First-principles data

| formula | symmetry | experiment | functional | remark | result |
|---|---|---|---|---|---|
| Sc3Mg8 | R-3m | - | DFT (r2SCAN) | - | net magnetization 0.0 μB per atom |
| NpBrClF | R3m | - | r2SCAN+rVV10 shifted to the HSE06 gap | - | n(E ⊥ c) at 589 nm 1.92; refractive index along the c axis at 589 nm 1.87 |
| C14H18BrNO3S | P-1 | - | hybrid DFT (HSE06) | - | calculated direct band gap 5.03 eV; calculated E_g (with SOC) 5.03 eV |
| Ca2CoRh2Ir2B4 | Fmmm | - | DFT (r2SCAN) | - | imaginary part of the interband dielectric function at 0.5 eV 15; imaginary part of the interband dielectric function at 0.75 eV 14; imaginary part of the interband dielectric function at 1 eV 20; imaginary part of the interband dielectric function at 1.25 eV 21; imaginary part of the interband dielectric function at 1.5 eV 22; imaginary part of the interband dielectric function at 2 eV 19 |
| chalcopyrite AgGaSe2 | I-42d | refractive index 2.6516 (single crystal, at 1600 nm, in the basal plane), refractive index 2.6071 (at 2000 nm, along c) | r2SCAN shifted to the HSE06 gap | - | n(E ⊥ c) at 589 nm 3.00; refractive index along the c axis at 589 nm 2.87 |
| ScTa2Co9 | R-3m | - | DFT (r2SCAN) | - | density of electronic states at ε_F 1.03 per eV per atom |
| K2TlI3 | Immm | - | r2SCAN+rVV10 | - | formation energy -1.4 eV per atom |
| Lu(TeO3)F | P21/m | - | hybrid DFT (HSE06) | - | calculated direct band gap 4.57 eV; calculated E_g (with SOC) 4.47 eV; calculated lowest direct energy gap with spin–orbit effects 4.56 eV |
| Tb8Rh5C12 | C2/m | - | DFT (r2SCAN) | - | stiffness coefficient c44 60.2 GPa; stiffness coefficient c55 77.0 GPa; stiffness coefficient c66 53.2 GPa; stiffness coefficient c15 -27.9 GPa; stiffness coefficient c25 8.5 GPa; stiffness coefficient c35 -33.0 GPa |
| C18H16N2O2 | P-1 | - | r2SCAN+rVV10 | - | distance between the nearest hydrogen and oxygen atoms 1.00 angstrom; distance between the nearest carbon and hydrogen atoms 1.08 angstrom; distance between the nearest carbon and nitrogen atoms 1.33 angstrom; distance between the nearest carbon and oxygen atoms 1.35 angstrom |
| Cu2AsBr5 | P1 | - | r2SCAN+rVV10 | - | electron density-of-states effective mass 3.0 m_0; N_c at 300 K 1.3e+20 per cm³; energy distance from the lowest conduction band to the next 0.91 eV; valence-band hole effective mass 2.6 m_0; valence-band density-of-states effective mass 3.2 m_0; effective density of states at the valence band edge at 300 K 1.4e+20 per cm³ |
| Zn2In | P63/mmc | - | DFT (r2SCAN) | - | shortest Zn–Zn distance 2.51 angstrom; distance between the nearest zinc and indium atoms 3.02 angstrom |
| BaZrWO6 | P-31c | - | r2SCAN shifted to the HSE06 gap | - | n(E ⊥ c) at 589 nm 2.04; refractive index along the c axis at 589 nm 1.97 |
| La4RhPTe2 | P2/m | - | r2SCAN+rVV10 | - | density 6.44 g cm⁻³ |
| Li5HgCd4 | P4/mmm | - | DFT (r2SCAN) | - | Hg-5d N(E_F) per eV per Hg atom 0.009; Cd-4d N(E_F) per eV per Cd atom 0.004 |
| Mg6AuIn | P4/mmm | - | DFT (r2SCAN) | - | imaginary part of the interband dielectric function at 3 eV 6.3; imaginary part of the interband dielectric function at 5 eV 1.6 |
| NaCl5 | Cm | - | r2SCAN+rVV10 | - | avg. Bader vol. (Na) 9.3 Å^3; avg. Bader vol. (Cl) 29.4 Å^3 |
| EuBe3O4 | P-62c | - | hybrid DFT (HSE06) | - | calculated band gap 2.5 eV |
| Sr2ScPt3Ge4 | P-4m2 | - | DFT (r2SCAN) | - | mean net atomic charge of Sr from Bader analysis 1.41 e; mean net atomic charge of Sc from Bader analysis 1.54 e; mean net atomic charge of Pt from Bader analysis -1.24 e; mean net atomic charge of Ge from Bader analysis -0.16 e |
| Ti3N2 | R-3c | - | DFT (r2SCAN) | - | formation energy -1.6 eV per atom |
| Ca3Ag3Ga8 | Immm | - | DFT (r2SCAN) | - | ρ × λ (worst axis) 25.4 ×10⁻¹⁶ Ω m² |
| MgZr4Zn3 | P4/mmm | - | DFT (r2SCAN) | metallic, and in good metals electrons carry most of the heat | Pugh's ductility index (B/G) 2.23; longitudinal sound velocity v_L 5.05 km/s; transverse acoustic velocity 2.67 km/s; v_m 2.99 km/s; Debye temperature θ_D 333 K; κ_L,min 0.81 W m-1 K-1 |
| CsPt(HF2)F4 | C2 | - | DFT (r2SCAN) | - | avg. Bader vol. (Cs) 35.3 Å^3; avg. Bader vol. (Pt) 12.6 Å^3; avg. Bader vol. (H) 0.9 Å^3; avg. Bader vol. (F) 15.8 Å^3 |
| Ca2MgAu4Sn3 | P-4m2 | - | DFT (r2SCAN) | - | spectral width of the hyperbolic regime 0.00 eV; mean imaginary dielectric constant ε₂ due to interband transitions at wavelengths of 800 to 2500 nm 26 |
| TiRu3Be8 | P3m1 | - | DFT (r2SCAN) | - | wavelength of the dip in reflectivity 730 nm; reflectance at the local minimum of the reflection spectrum 54 % |
| YZr4Ru5 | P4/mmm | - | DFT (r2SCAN) | metallic, and in good metals electrons carry most of the heat | Pugh's ductility index (B/G) 2.11; longitudinal sound velocity v_L 5.59 km/s; transverse acoustic velocity 3.01 km/s; v_m 3.36 km/s; Debye temperature θ_D 383 K; κ_L,min 0.95 W m-1 K-1 |
| CaAg2NpS4 | I-4m2 | - | DFT (r2SCAN) | - | electron effective mass in the ab plane 2.3 m_0; conduction-band effective mass along c 15 m_0 |
| ZrRuZn4 | F-43m | - | DFT (r2SCAN) | - | bulk modulus B_0 155 GPa |
| NaTiNbSe4 | Cm | - | DFT (r2SCAN) | - | maximum sphere-projected spin moment 0.67 Bohr magnetons |
| CuPdF6 | P-1 | - | DFT (r2SCAN) | - | stiffness coefficient c44 5.0 GPa; stiffness coefficient c55 30.0 GPa; stiffness coefficient c66 22.2 GPa; stiffness coefficient c14 6.6 GPa; stiffness coefficient c15 5.8 GPa; stiffness coefficient c16 2.5 GPa |
| Fe2NbSn | Fm-3m | - | DFT (r2SCAN) | - | bulk modulus B_0 152 GPa |
| MgScZr2N4 | Imma | - | DFT (r2SCAN) | - | formation energy -1.8 eV per atom |